Simulation summary

[r²SCAN+rVV10//rev-vdW-DF2] Al(CH₃)₂Cl/Al₃Ti(110) (Al termination, CH₃CH(CH₃)O precoverage 3.6 nm⁻²), 1.4 nm² cell (remark: the same calculation in rev-vdW-DF2 missed its lab check on clean surfaces; the layer rearranges into a higher form than its reference, and a lower one may exist; an adsorbed state may be short-lived; an adsorbate has partly split; it binds differently on the clean surface): change in E_ads with respect to the pristine surface (positive = less strongly bound) = 0.02 eV